Calculated properties

## baddeleyite-type HfO2, pair made of a Ti-on-Hf substitution and interstitial Li, charge -1, spin 1, about C1 symmetry, nucleus: O with 3 Hf at 2.09 to 2.18 Å and 1 Ti at 2.19 Å, 2.19 Å from the atom with the most spin
r2SCAN on HSE06 geometries results
remark: the sign means little, as η is near 1
electric quadrupole interaction constant eQV_zz/h of O-17: -0.58 MHz

## monoclinic ZrO2 (#14), pair made of a Ga-on-Zr substitution and the O vacancy, charge +2, spin 1/2, on the O site with 3 Zr at a mean 2.09 Å, about C1 symmetry, nucleus: O with 3 Zr at 2.02 to 2.26 Å, 2.54 Å from the atom with the most spin
r2SCAN on HSE06 geometries results
electric quadrupole interaction constant eQV_zz/h of O-17: -1.56 MHz
local spin population from Voronoi analysis: 0.095 electrons